Fe<sub>13</sub>Si<sub>3</sub> [#221], transition: Curie / r2SCAN meta-GGA / energy of disordered spins above the order 231 meV per spin / share of their size that disordered spins keep 92 % / change of pressure as the spins disorder -0.9 GPa